Computed values

Compound	Symmetry	Theory	Remark	E_form [eV atom⁻¹]
MgCdS2	R-3m	DFT-r2SCAN	-	-0.9
FeCoSi2	P4/mmm	DFT-r2SCAN	-	-0.3
InAl4PAs4	Cm	DFT (LDA)	doubtful: it includes the strain energy of another functional's geometry	-0.4
Cd2SiGeP2Bi2	C2	PET-OMat-S (machine-learned potential)	-	0.1
Pb2Cl5F	I4mm	DFT-r2SCAN	-	-1.2
Y2VAsO8	I-4m2	DFT (LDA)	doubtful: it includes the strain energy of another functional's geometry	-3.1
RuCoNiAl3	P4mm	PET-OMat-S (machine-learned potential)	-	-0.6
YRhPtPd	Pmmm	DFT-r2SCAN	-	-0.8
CaRhN	P4/mmm	r²SCAN-L	-	-0.7
WMoSSe3	P3m1	HSE06+D3(BJ)	-	-0.8
HfNbRuN3	P312	DFT-PBEsol	-	-0.8
Hf2ZrNi4Sb4	I-42m	PET-OMat-S (machine-learned potential)	-	-0.6
NiMoP2	P63/mmc	DFT-PBEsol	-	-0.7
Er2CuAu	Fm-3m	DFT-r2SCAN	-	-0.8
Ta2MoSi6	C222	DFT-HSE06	doubtful: it includes the strain energy of another functional's geometry	-0.5
Ca2Au2AsSb	P3m1	DFT-r2SCAN	-	-0.9
Y4MgAg	P4/mmm	DFT-r2SCAN	-	-0.1
CaAu2AgZn2	P-3m1	SevenNet-l3i5 (machine-learned potential)	-	-0.4
TiIrPtCo	Pmmm	PET-OMat-S (machine-learned potential)	-	-0.7
Rh7Sn	Fm-3m	LAK	-	-0.1
TiVB4	P6/mmm	rVV10	-	-0.8
CoAu2In2	P3m1	DFT-r2SCAN	-	0.0
MgZnCdGe3As6	P1	DFT-HSE06	-	-0.2
TiSiC2	R3m	DFT-r2SCAN	-	-0.3